Computed values

Calculations on Cu5PZn (P4/mmm, No. 123) with r2SCAN meta-GGA yield a volume of 13 Å³ per atom.
Calculations on CrHfSi (Pnma, No. 62) with DFT (PBEsol) yield a volume of 15 Å³ per atom.